Calculated properties

DFT (r2SCAN) predicts that CsRb3Ni2O4 (space group Amm2) has a net magnetization of 0.4 μB/atom.
DFT (PBEsol) predicts that Li2ZnScInSe4S (space group Cm, monoclinic) has a m_e* of 0.38 m_0.